Formula; Symmetry; System; Functional; Remark; Result
4H-SiC; P63mc; Al on Si's site next to Cl on C's site, 4H polytype, charge -1, spin 1/2, on the hexagonal site of C and the quasi-cubic site of Si, about C1 symmetry, nucleus: C with 4 Si at 1.83 to 1.90 Å, 1.83 Å from the atom with the most spin; HSE; -; "isotropic ¹³C hyperfine coupling constant 26.5 MHz; ¹³C anisotropic hyperfine parameter b (A∥ = a + 2b) 2.23 MHz; N↑ − N↓ in the atom's Voronoi cell 0.033 electrons; net s-electron spin within the atom's projector augmented-wave sphere 0.004 electrons; PAW-sphere p spin population of the atom 0.006 electrons"
C; Fd-3m; Pd on C's site, charge +1, spin 1/2, about C3v symmetry, nucleus: C with 4 C at 1.54 to 1.57 Å, 2.55 Å from the atom with the most spin, mean of 6 alike; r2SCAN on HSE06 geometries; in a test radical the isotropic part was over 25% off the all-electron value; "isotropic ¹³C hyperfine coupling constant 7.25 MHz; ¹³C anisotropic hyperfine parameter b (A∥ = a + 2b) 1.37 MHz"